crystal & symmetry & case & theory & maximum local spin moment [Bohr magnetons] & highest atom-resolved orbital moment m$_L$ in absolute value [Bohr magnetons] & experiment \\
\hline
L12 MnPt3 & Pm-3m & spins up-up-down-down & r²SCAN+SOC & 4.021 & 0.020 & MnPt3 (Pm-3m): ordered moment = 3.72 μB (for Mn, Mn site, incompletely ordered alloy, polarized neutron diffraction) \\